Calculations on Cd substituting for In in bixbyite In₂O₃ (charge 0, spin 1/2, on the In site with 6 O at a mean 2.19 Å, about C2 symmetry, nucleus: In with 6 O at 2.17 to 2.19 Å, 2.19 Å from the atom with the most spin, mean of 2 alike) with DD-PBE0 on HSE06 geometries (remark: the isotropic part lacks core polarization) yield an isotropic ¹¹⁵In hyperfine coupling a of -75.1 MHz and an axial ¹¹⁵In hyperfine coupling b (A∥ = a + 2b) of 1.24 MHz.